{"compound": "SrMg", "space_group": "Pm-3m", "method": "WC", "average DOS within approximately ±0.2 eV of the Fermi level [states/eV per atom]": 0.903, "average Fermi velocity [10⁵ m/s]": 4.664}
{"compound": "Pt₂CuAl", "space_group": "P4/mmm, No. 123", "method": "DFT-PBE", "average DOS within approximately ±0.2 eV of the Fermi level [states/eV per atom]": 0.197, "average Fermi velocity [10⁵ m/s]": 5.880}
{"compound": "Mn₃AlC", "space_group": "Pm-3m, No. 221", "experiment": "ordered moment 1.25 μB (perovskite type, for Mn)", "method": "DFT (LDA)", "average DOS within approximately ±0.2 eV of the Fermi level [states/eV per atom]": 0.773, "near-E_F spin polarization [%]": -30.85, "largest single-site spin moment (m_max) [μ_B]": 1.203}
{"compound": "SrEuCuO₄", "space_group": "I4mm, No. 107", "method": "DFT-r2SCAN", "average DOS within approximately ±0.2 eV of the Fermi level [states/eV per atom]": 0.915, "near-E_F spin polarization [%]": 75.83, "largest single-site spin moment (m_max) [μ_B]": 6.158}